Computed values

PBEsol predicts that Ga6AlPSb6 (Imm2, orthorhombic) (remark: doubtful: the gap is so narrow that the bands may be inverted) has an effective mass of electrons of 0.02 m0.
N12-SX predicts that LiICl2 (P6_3/mmc, hexagonal) has an effective mass of electrons of 0.56 m0.
rev-vdW-DF2 gives Ge2SeTe (Pmn21) (+2.4% biaxial strain in the (010) plane) an effective mass of electrons of 0.26 m0.
PBEsol gives Sb2InSe4Cl (C2/m, monoclinic) an effective mass of electrons of 0.22 m0.
BLYP predicts that CuCN (P6mm, hexagonal) (+2.4% biaxial strain parallel to (11-20), zero out-of-plane strain) (remark: doubtful: it relaxed to a cell whose proportions differ from the given one's by over 8%) has an effective mass of electrons of 0.50 m0.
r2SCAN+rVV10 gives Ba2HgS3 (Pnma, orthorhombic) an effective mass of electrons of 0.32 m0.
mTASK predicts that CdBe2HgSe4 (I-42m, tetragonal) has an effective mass of electrons of 0.21 m0.
r2SCAN+D3(BJ) predicts that InAlTeSe2 (Cm, monoclinic) (constrained to the InAlTeS2 lattice) has an effective mass of electrons of 0.46 m0.
PBEsol predicts that B6P5Sb (Cm, monoclinic) (remark: doubtful) has an effective mass of electrons of 0.31 m0.
PBEsol predicts that CN (Pnnm, orthorhombic) (under an applied pressure of 16 GPa) (remark: doubtful: the k-points may have missed a band edge, or a crossing of bands) has an effective mass of electrons of 1.01 m0.
r2SCAN+D3(BJ) predicts that C22H10Cl4N2 (P-1) has an effective mass of electrons of 2.25 m0.
HLE16 gives BaCaZnS3 (Cmcm, orthorhombic) an effective mass of electrons of 0.63 m0.